DFT results

- Ta2Mo2CN3 (Pm): MACE-MPA-0 (machine-learned potential) mean atomic volume 10.6 Å³ per atom
- gallium bismuth sulfide (GaBiS2) (P2/c): r²SCAN lattice constant a 8.476 angstrom, unit cell dimension b 3.566 angstrom, lattice constant c 6.174 angstrom, D_calc 6.282 g cm⁻³, avg. NN distance rNN 2.526 angstrom, β angle of the conventional unit cell 103.8 °
- MgTlO6Br (P312): HSE06 incompressibility 136 GPa
- CsCdTlCl6 (P312), -1.5% biaxial strain in the (0001) plane: r²SCAN (remark: without LO-TO splitting) maximum zone-center phonon frequency (no LO-TO splitting) 249 cm⁻¹